Compound & Symmetry & Case & Theory & Share of the heat-carrying phonons' scattering that is by four-phonon collisions at 300 K by the Boltzmann equation in PBEsol [%] & Free path beyond which half of the heat is carried at 300 K by the Boltzmann equation in PBEsol [nm] \\
\hline
cubic HgTe & F-43m & temperature: 300 & PBEsol & 65.6 & 102.1 \\
mariinskite (BeCr2O4) & - & temperature: 300 & PBEsol & 3.1 & 122.1 \\
tetragonal Ga4 Ge1 Sb2 Se1 & I-42m & temperature: 300 & PBEsol & 12.8 & 107.7 \\